Calculated properties

PET-OMAD-S (machine-learned potential) gives Pd9Al2Sn in P-3m1 (remark: doubtful: the cell and its end members may not have kept one structure) an enthalpy of mixing ΔH_mix from the Pm-3m end members Pd3Sn and Pd3Al of 1.241 meV atom⁻¹.